According to r2SCAN+rVV10, a film of Sb(0001) on S-ended Ti₂SC(0001) (211 MAX type) has a work of separation (WoS) of 0.59 J/m^2, a Wad (capped at 2γ_metal) of 0.47 J/m^2 and a Young's contact angle of 0 °.
At the r2SCAN+rVV10 level, tetragonal TaP(001) on cubic LaSn₃(100) (remark: the work of separation and contact potential missed their lab checks) shows a work of interfacial separation of 1.79 J/m^2.
According to r2SCAN+rVV10, orthorhombic CoGe₂(110) on tetragonal ZnSiAs₂(101) (remark: this method failed a lab check: work of separation) has a work of interfacial separation of 1.65 J/m^2.
At the r2SCAN+rVV10 level, cubic YMg(100) on cubic ZnGa₂O₄(100) (remark: this method failed a lab check: work of separation) shows a work of interfacial separation of 3.49 J/m^2.
According to r2SCAN+rVV10, tetragonal Sr₄P₂O(001) on trigonal GeO₂(101̄1) has a work of interfacial separation of 1.49 J/m^2 and an interface dipole potential step ΔV of -1.59 eV.
According to r2SCAN+rVV10, a film of Bi(0001) on TiO₂(110) (rutile structure) (remark: this method failed a lab check: a work of adhesion's change between two substrates) has a work of separation (WoS) of 0.38 J/m^2 and a Wad (capped at 2γ_metal) of 0.38 J/m^2.
According to r2SCAN+rVV10, monoclinic B₄C(010) on orthorhombic SiSe₂(100) has a work of interfacial separation of 0.69 J/m^2 and an interface dipole potential step ΔV of 0.59 eV.
According to r2SCAN+rVV10, cubic Si(111) on rhombohedral RbTmO₂(101̄4) has a work of interfacial separation of 1.19 J/m^2 and an interface dipole potential step ΔV of 2.86 eV.
According to r2SCAN+rVV10, tetragonal LaCuOS(001) on orthorhombic Rb₂P₃(011) has a work of interfacial separation of 0.97 J/m^2 and an interface dipole potential step ΔV of 2.55 eV.
According to r2SCAN+rVV10, cubic AlAs(111)A on orthorhombic PbBr₂(001) has a work of interfacial separation of 0.55 J/m^2, a shortest interatomic distance across the interface of 2.39 Å and an interface dipole potential step ΔV of 0.38 eV.
At the r2SCAN+rVV10 level, Cmcm InPO4(011) on Cmc21 K2S3(010) shows a work of interfacial separation of 0.78 J/m^2.
According to r2SCAN+rVV10, hexagonal MoN(101̄0) on cubic Cu₃NbS₄(100) (remark: this method failed a lab check: work of separation) has a work of interfacial separation of 0.52 J/m^2.
According to r2SCAN+rVV10, C2/c CaGa4O7(20-1) on C2/m Ga4GeO8(20-1) has a work of interfacial separation of 0.59 J/m^2.
According to r2SCAN+rVV10, tetragonal InGaSb₂(001) [zincblende (100)] on cubic GaSb(100), coincidence cell 2 has a work of separation (WoS) of 1.71 J/m^2.
At the r2SCAN+rVV10 level, Fm-3m LaMg3(111) on Fm-3m HfO2(111) (remark: this method failed a lab check: work of separation) shows a work of interfacial separation of 0.85 J/m^2.
According to r2SCAN+rVV10, P21/m NbSe3(001) on R3m NiS(11-20) has a work of interfacial separation of 0.43 J/m^2, a shortest interatomic distance across the interface of 2.48 Å and a work function of the film minus that of the substrate of -0.17 eV.